Calculated properties

| Crystal | Symmetry | Case | Theory | Remark | Result |
|---|---|---|---|---|---|
| lanthanum chromium oxide (LaCrO4) | I4_1/a, tetragonal | - | DFT-HSE06 | doubtful | calculated Eg 2.0 eV |
| Ni-Au-Zn compound NiAu2Zn3 | P4/mmm, tetragonal | - | SevenNet-0 (machine-learned potential) | - | C44 4.24 GPa; Poisson's ratio (Voigt–Reuss–Hill average) 0.475; polycrystalline longitudinal elastic wave velocity vl 3.272 km/s; isotropic aggregate VS 0.717 km/s; Debye temperature from elastic wave velocities 99.19 K |
| Hg4S2SeTe | I-4 | - | PET-MAD-S 1.6 (machine-learned potential) | - | softest optical mode frequency at q = 0 (negative if unstable) 20.99 cm⁻¹ |
| CdSTe2Zn2 | I-4m2, tetragonal | +3% uniaxial strain along [001] | Stillinger-Weber (force field) | - | volume per atom 27 Å³/atom |
| V2Ir3Ga | P4/mmm | - | DFT (LDA) | - | density of electronic states g(E) within roughly 0.2 eV on either side of the Fermi level 0.816 states/eV per atom |
| TlMgYCl6 | P312 | - | DFT-HSE06 | - | Debye temperature from elastic wave velocities 158.9 K |
| CdAs2 | I4122 | +0.8% uniaxial strain along [001] | DFT-HSE06 | - | softest optical mode frequency at q = 0 (negative if unstable) 53.32 cm⁻¹ |
| KLi2LaP2 | P-3m1 | - | PET-OMat-S+D3(BJ) (machine-learned potential) | - | GH 32.31 GPa; Young's modulus (Voigt–Reuss–Hill average) 76.42 GPa; C11 104.2 GPa; C12 14.58 GPa; C13 20.52 GPa; C33 54.65 GPa |
| MgHfRhGa | F-43m | - | PBEsol+DMFT | - | maximum dynamically screened moment of a d shell in the paramagnetic state 0.077 μB; instantaneous d-shell moment (maximum over sites) 1.179 μB; quasiparticle mass enhancement 1.051 |
| Sc-Ag compound Sc2Ag3 | I4/mmm, tetragonal | - | DFT-r2SCAN | doubtful | phonon contribution to the basal-plane electrical resistivity at 300 K 23.31 μΩ cm |
| Mg-Pd-Ga compound Mg2Pd3Ga | P-3m1, trigonal | - | DFT (LDA) | - | ΔHf -0.7 eV/atom |
| TiNbRu2 | P4/mmm | +1.2% shear strain between [100] and [001] | DFT-PBEsol | - | calculated Eg 0.0 eV |
| cadmium tantalum oxide (CdTa2O6) | C2/m, monoclinic | - | DFT-PBEsol | - | ΔHf -2.5 eV/atom |
| zirconium niobium carbide (ZrNb5C6) | P4/mmm, tetragonal | - | DFT-r2SCAN | - | density of electronic states g(E) within roughly 0.4 eV on either side of the Fermi level 0.345 states/eV per atom |
| titanium ruthenium silicide (TiRu5Si4) | P4/mmm, tetragonal | - | MACE-MPA-0 (machine-learned potential) | without LO-TO splitting | highest phonon wavenumber at q = 0 (without LO–TO splitting) 403 cm⁻¹ |
| Cd3Hg3Se5Te | P3m1, trigonal | - | Stillinger-Weber (force field) | - | volume per atom 29 Å³/atom |